First-principles data

With r2SCAN ΔSCF on r2SCAN+rVV10 geometries, we obtain for a surface Co atom (bonded to 9 Co, and to O of the adsorbate; 0.2 Å above the adsorbate-free surface's top heavy atom) beside intact adsorbed EtOH on adsorbate-free Co(0001) (areal coverage of 1.19 per square nanometer) (remark: about the mean of a spin-split line) a Co 2p3/2 CLS relative to the substrate component of -0.10 eV, an initial-state term of ΔE_B(Co 2p3/2) relative to the substrate line of -0.16 eV and a Co 2p3/2 XPS shift due to final-state effects, measured from the substrate's own peak of 0.06 eV. Calculations on a surface Co atom (bonded to 7 Si, and to C of the adsorbate; 0.3 Å below the adsorbate-free surface's top heavy atom) beside reacted Mo(CO)6 (split into C5MoO5 (on Co and Si) and CO (on Co)) on bare CoSi2(111), ending in a Si-Co-Si trilayer (coverage 0.91 per nm²) with r2SCAN ΔSCF on r2SCAN+rVV10 geometries (remark: its lab check passed, but had no case like this; other products may be lower) yield a Co 2p3/2 CLS relative to the substrate component of 0.54 eV, an initial-state term of ΔE_B(Co 2p3/2) relative to the substrate line of 0.63 eV and a Co 2p3/2 XPS shift due to final-state effects, measured from the substrate's own peak of -0.09 eV. With RPBE ΔSCF on r2SCAN+rVV10 geometries, we obtain for a Co atom (bonded to 6 C, and to 2 Al and 2 Ru of the surface) of intact adsorbed CoCp2 on bare RuAl(110) (coverage 1.00 per nm²) (remark: not checked against measurements; partly dissociated, with a bond stretched by over 18%; at best metastable, as a reacted form is lower; less sure for a transition metal in a compound) a core-level Co 2p3/2 binding-energy shift (relative to Co bonded to 7 C in gaseous CoCp(CO)2, after adding the adsorbate-free surface's work function) of -3.12 eV.